When F interstitial at the asymmetric Σ75 (3 4̄ 0)/(2 1̄1 10) grain boundary in bcc Mo (52.2°) (site ranked 92 of 129 from the most stable by a learned potential, 0.67 solute atoms per nm²) is calculated with r²SCAN, the minimum F-Mo distance is 2.07 Å, the net atomic charge of the F solute from Bader analysis is -0.82 e and the F solute Voronoi volume is 13.2 Å³.